First-principles data

## NP-LaPdSn
rev-vdW-DF2 results
N(E) within ~0.4 eV of E_F: 0.702 states/eV per atom

## MnAl3 (space group #136)
PET-OMat-S (machine-learned potential) results
Voigt–Reuss–Hill shear modulus: 61.55 GPa
E_VRH: 152.6 GPa
second-order elastic constant C11: 165.8 GPa
second-order elastic constant C12: 58.97 GPa
second-order elastic constant C13: 77.06 GPa
second-order elastic constant C33: 124.0 GPa